Simulation summary

According to a search for hops corrected in HSE06 (with a learned potential, which alone relaxed some or all structures), Li3InN2 (Ia-3, #206) (ion: Li, by: vacancy, directions: 3) has a HSE06 hybrid-functional 3D percolation barrier for lithium vacancy hopping of 0.10 eV. At the DFT (r2SCAN) level, Sc2HfGa (P-3m1, #164) shows an atomic volume of 21 Å³/atom.